Calculated properties

[r2SCAN+rVV10] FePd3 (P63/mmc), neutral B interstitial, 24-atom cell, Fe-rich (remark: doubtful: it includes the strain energy of another functional's geometry): formation energy = 0.11 eV
[PBEsol] ordered Si0.5Ge0.375Sn0.125 (No. 38), Va_Si^{0} defect (next to 2 Ge, 1 Si and 1 Sn), relative to the pure elements, supercell of 32 atoms: formation energy = 1.06 eV